DFT results

Q: What does r²SCAN give for a nitrogen-on-oxygen substitution next to a sodium-on-zinc substitution (NO–NaZn) in wurtzite zinc oxide (P63mc, no. 186) (q = -1, C3v)?
A: The mean separation of the defect's nitrogen atom from 3 neighbouring zinc atoms is 1.921 Å and the total magnetic moment (spin contribution) is 1 μB.